Computed values

Crystal  Space group  Method  Remark  Result
cubic CoGeSi  #216  PBEsol  -  min. optical phonon freq. at Γ (imag. as negative) 240.0 cm⁻¹; EPC constant λ 0.605; mean free path le of conduction electrons at 300 K 5.860 nm
rhombohedral ZnNiPdSr  #160  LDA  doubtful: it includes the strain energy of another functional's geometry  formation energy -0.29 eV/atom
trigonal W2InCsO8  #164  HSE06  -  theoretical band gap 6.34 eV
WO2  R3m  LDA  -  min. optical phonon freq. at Γ (imag. as negative) 505.6 cm⁻¹